First-principles data

We ran SevenNet-0 (machine-learned potential) on a C(N) center (site 2 of 2) in zirconium indium nitride (Zr4InN3) (P63/mmc) (1 out of 18) and found that its substitutional energy is 1.15 eV.
We ran HSE12 on the (010) face of magnesium lead tin selenide (MgPb2SnSe4) (C2/m) (8.3 Å thick film) and found that its calculated smallest direct gap is 2.016 eV.
When ScCaRaSbO6 (F-43m) is calculated with r2SCAN, the formation energy from the elements is -2.87 eV per atom.
When ordered Zn0.25Hg0.75S (P63mc) is calculated with MACE-MPA-0 (machine-learned potential), the polycrystalline shear modulus in the Voigt-Reuss-Hill approximation is 17.25 GPa, the E_Hill is 46.55 GPa, the C11 is 74.34 GPa, the C12 is 43.41 GPa, the C13 is 33.81 GPa and the C33 is 93.31 GPa.